hydroxylated monoclinic ZrO2(-111) with 4.5 bridging OH nm⁻², reaction O-[C6H11]* + Ru(EtCp)2 → O-Ru(EtCp)* + [C6H11]EtCp (Ru(EtCp)2 = bis(ethylcyclopentadienyl)ruthenium) at a full inhibitor layer of 3-hexyne (bound by hexyne + H* → C6H11*; 3.0 per nm²), less one molecule per cell,, 1.33 nm² supercell, gas pressure 10 Pa | transition-state theory on rev-vdW-DF2//r²SCAN+rVV10 (remark: not checked against measurements; from a constrained structure, not a true saddle; the reference layer relaxed to a lower form; with estimated vibrations) | log10 of the forward rate constant from the adsorbed state (s⁻¹) at 250 °C: -18.5
InGaZnO4 (P2/m), vacant oxygen site, Ga and Zn ordered in rows, charge +2, on the O site with 1 Ga at 1.94 Å and 3 In at 2.21 to 2.23 Å, atom: Ga with 4 O at 1.83 to 1.89 Å, 5.1 Å from the defect | PBEsol ΔSCF on r²SCAN geometries (remark: such values missed their lab check, which had only other elements) | E_B(Ga 2p) − E_B(Ga 2p, perfect crystal): 0.84 eV
gas-phase silylation reaction GaF3 + SiH2Cl2 → Ga(SiHCl2)F2 + HF | CCSD(T)//ωB97X-D3(BJ) (remark: not checked against measurements; its basis overbinds saddles with such heavy atoms, so the barrier is probably too low) | enthalpy barrier at 298 K with respect to the free reactants on the singlet potential energy surface: 141.3 kJ mol⁻¹
the gas-phase dissociative electron attachment e⁻ + TiS → Ti⁻ + S | PBE0-D3(BJ)//ωB97X-D3(BJ) (remark: not checked against measurements) | 0 K thermochemical limit for the reaction: 4.52 eV
CCHC* dissociation into CHC* and C* on Ru(0001) with 3.9 preadsorbed O atoms per nm², surface cell area 1.02 nm² | RPBE//rev-vdW-DF2 (remark: not checked against measurements) | reaction energy with each species adsorbed separately: 0.51 eV
gaseous AlMe(NEt2)⁻, singlet, anion of: (diethylamido)(methyl)aluminium | ωB97X-D3(BJ) | Hirshfeld charge q(Al): -0.17 e | Hirshfeld fragment charge of the CH3 ligand: -0.38 e | q_Hirshfeld(NEt2): -0.45 e
NH2/NH-terminated β-Si3N4(0001) (6.0 and 6.0 nm⁻², respectively), reaction N-SiH2I* + H → N-SiHI* + H2 (hydrogen abstraction by a radical; following N-H* + SiH2I2 → N-SiH2I* + HI; the grafted Si is bonded to one NH of the surface), 1.50 nm² supercell | RPBE//r²SCAN+rVV10 (remark: not checked against measurements; no other adsorption site was searched) | energy of adsorption of the unreacted species (exothermic taken as negative): 0.11 eV
P6_3mc ZnO with a substitutional H_O concentration of 8.8×10²⁰ cm⁻³ (2.08% of O sites), neutral dopants in a periodic supercell, lattice constants fixed at the undoped r2SCAN values, 3m site symmetry, without SOC | DFT-r2SCAN (remark: not checked against measurements; another form is close in energy, and other methods may prefer it) | number of conduction-band electrons per donor: 1